First-principles data

Calculations on Hg2Zn3Se5 (Imm2) with r2SCAN meta-GGA yield a hole effective mass (harmonic mean over directions) of 0.166 m₀.
Calculations on the (10-10) surface of MgZn2F6 (P-31m) (d_slab = 17.7 Å) with HSEsol yield a theoretical band gap of 6.59 eV.
With HSE06 hybrid DFT, we obtain for the (10-10) surface of LaPdSn (P-62m) (13.1 Å film) (remark: doubtful: it includes the strain energy of another functional's geometry) a γ_surf of 1.11 J m⁻².
Calculations on a neutral vacant Al site (next to 11 Al and 1 In) in InAl8 (I4/mmm) (supercell size: 27 atoms) with r2SCAN meta-GGA yield a mean outward relaxation of the nearest neighbours around the defect of -0.036 Å and a maximum host-atom displacement Δr_max of 0.277 Å.
With TM, we obtain for Ni substituting for Co (site 2 of 2) in RuCo3Si8 (Fmmm) (1 in 6) (remark: doubtful: it includes the strain energy of another functional's geometry) an energy of substitution of -0.05 eV.
With r2SCAN meta-GGA, we obtain for a neutral vacant Se site in Pb2SeTe (Pmm2) (supercell size: 32 atoms) a theoretical HOMO-LUMO energy gap ΔEHL of 0.067 eV.
Calculations on a neutral vacant Ag site in Ag2Al3 (R-3m) (supercell size: 35 atoms) with DFT (PBEsol) yield a DOS within ~0.4 eV of EF of 0.324 states/eV per atom.
With r2SCAN meta-GGA, we obtain for the (100) surface of CaAuBiSe3 (P21/m) (15.1 Å film) an electron affinity of 4.28 eV.
With SevenNet-0 (machine-learned potential), we obtain for Sn incorporated on the Al sublattice in VMnFeAl (F-43m) (substituted fraction x = 1/8) an energy of substitution of 1.33 eV.
Calculations on the (11-20) surface of LiO (P-6m2) (9.3 Å film) with HSE06 hybrid DFT yield an electron affinity of 1.03 eV.
Calculations on a slab cut parallel to the (100) plane of YAu (roughly 11 Å in thickness, outermost Au sites occupied by Co) with BEEF-vdW yield a theoretical band gap of 0.00 eV.
Calculations on a sheet of ZrS2 (R-3m) (3 layers) with N12 yield an electron affinity of 5.19 eV.
Calculations on the (001) surface of BaH4O2Br2 (C2/c) (11.4 Å film) with r2SCAN meta-GGA yield a γ_surf of 0.22 J m⁻².
Calculations on RbICl (P-1) with r2SCAN+D3(BJ)-ATM yield a heat of formation of -1.64 eV/atom.
With PBEsol+DMFT, we obtain for MnNi5Sb (P4/mmm) a maximum long-time d-shell magnetic moment in the paramagnetic phase of 3.413 μ_B and a maximum short-time (τ = 0) d-shell moment of 3.596 μ_B.
Calculations on AgTaSe2S (Cmc2_1) with r2SCAN meta-GGA yield an energy relative to the composition-weighted average of AgTaS3 and AgTaSe3 in their Cmcm forms of 8.745 meV atom⁻¹.
Calculations on Sc incorporated on the Ta sublattice in D022 TaPd3 (11.1% Sc substitution) with DFT (PBEsol) yield a DOS within ~0.4 eV of EF of 0.388 states/eV per atom.
Calculations on the (11-20) surface of MgScS2 (R-3m) (d_slab = 7.2 Å) with WC yield a work function Φ of 2.85 eV.
With DFT (PBEsol), we obtain for the (001) surface of FeGeO3 clinopyroxene (d_slab = 10.0 Å) a DOS within ~0.2 eV of EF of 0.225 states/eV per atom, a spin polarisation in the vicinity of the Fermi level of -94.80 % and a largest single-site spin moment (m_max) of 3.423 μ_B.
With DFT-LDA, we obtain for MnBiO4 (I4_1/amd) a total magnetic moment per atom of 0.33 μB/atom.
With r2SCAN meta-GGA, we obtain for RuNi2Cu (P-6m2) a DOS within ~0.4 eV of EF of 1.132 states/eV per atom.
Calculations on a sheet of MnS2 with r2SCAN meta-GGA yield a largest single-site spin moment (m_max) of 3.124 μ_B.
With MACE-MPA-0 (machine-learned potential), we obtain for the (010) surface of Y3GaSe2 (Immm) (d_slab = 5.7 Å) a γ_surf of 0.67 J m⁻².
With HSE06 hybrid DFT, we obtain for MoRu6Co3 (P3m1) a DOS within ~0.4 eV of EF of 0.601 states/eV per atom, a spin polarisation in the vicinity of the Fermi level of -9.46 % and a largest single-site spin moment (m_max) of 2.310 μ_B.
With r2SCAN meta-GGA, we obtain for a neutral Co-on-Ni antisite (13-fold site) in Ti3Co4Ni2Al3 (P4mm) (48-atom cell) a DOS within ~0.4 eV of EF of 0.592 states/eV per atom and a spin polarisation in the vicinity of the Fermi level of 19.57 %.
Calculations on substitutional Ge in Pd (substituted fraction x = 1/27) with r2SCAN+SOC yield a DOS within ~0.4 eV of EF of 1.452 states/eV per atom.
With DFT (PBEsol), we obtain for Cd3ZnSTe3 (R3m) (remark: without LO-TO splitting) a maximum zone-center phonon frequency (no LO-TO splitting) of 268 cm^-1.
With PBEsol+DMFT, we obtain for Fe12Al3Ga (Imm2) a theoretical band gap of 0.00 eV.
With SevenNet-0 (machine-learned potential), we obtain for TaIr3 (R-3m) a heat of formation of -0.67 eV/atom.
With HSE06 hybrid DFT, we obtain for a neutral vacant Ca site in CaMg2Rh (Pnma) (32-atom simulation cell, with respect to the elemental phases) (remark: doubtful: it includes the strain energy of another functional's geometry) a formation energy of 2.07 eV.
Calculations on the (11-20) surface of CoAgCu2 (R3m) (d_slab = 3.9 Å) with DFT (PBEsol) yield a total magnetic moment per atom of 0.44 μB/atom.
Calculations on a slab cut parallel to the (110) plane of YSc2Cu (film thickness ~8 Å, plane indexed on the ordered lattice, Hf replacing the outermost Sc atoms) with DFT (PBEsol) yield a nearest-neighbor distance averaged over all atoms of 2.674 Å, a vertical distance between the top and bottom atoms of 6.859 Å and a separation between a replacement atom and the closest atom in the rest of the thin film of 2.604 Å.